First-principles data

1. Sn3Ge3S3TeSe2 in Cm, No. 8: r2SCAN meta-GGA volume per atom 25.7 A^3/atom